Simulation summary

β-Si3N4(0001) with surface densities of 6.0 nm⁻² for NH2 and 6.0 nm⁻² for NH, band of the symmetric N-H stretch of weakly hydrogen-bonded NH2 bonded to Hf and Si (2 modes per cell) at the reacting site after the step N-H* + N-HfCl3* → (N)2HfCl2* + HCl (earlier: HfCl4 binds at N-H and loses Cl as HCl), supercell cross-section 1.5 nm² | r2SCAN+rVV10 (remark: such values missed their lab check in r2SCAN+rVV10; the product may have lower forms; rough for a hydrogen-bonded group) | anharmonic wavenumber ν̃_anh (Morse approximation): 3236 cm^-1
(101) surface of α-cristobalite SiO2 with 4.9 Q³ silanols/nm², band of the O-H stretch of weakly hydrogen-bonded OH bonded to Si (the lower in wavenumber of 2 such; 2 modes per cell) at the reacting site before the step O-H* + SiMe3(NEt2) → O-SiMe2(NEt2)* + CH4, supercell cross-section 1.6 nm² | r2SCAN+rVV10 (remark: such values missed their lab check in r2SCAN+rVV10; rough for a hydrogen-bonded group) | anharmonic wavenumber ν̃_anh (Morse approximation): 3499 cm^-1